vdW-DF-cx gives an In3P2As(100) slab (space group I-4m2) (4.3 Å thin film) (remark: doubtful: it includes the strain energy of another functional's geometry) a surface energy of 0.62 J/m2.
vdW-DF-C09 gives the (100) surface of CaLaAlO4 (space group I4mm) (7.4 Å film) (remark: doubtful: it includes the strain energy of another functional's geometry) a surface energy of 1.65 J/m2.